DFT results

According to r2SCAN+D3(BJ), a Si-on-Hg substitution (SiHg) in stannite Cu2HgGeS4 [I-42m, #121] (1 in 4) has a substitution energy of 0.84 eV.
At the PBEsol level, a (100) film of Au4Ag5In (about 7 Å thick (on the ordered crystal's own axes), with Pt for the outermost Ag) shows a calculated energy band gap of 0.00 eV.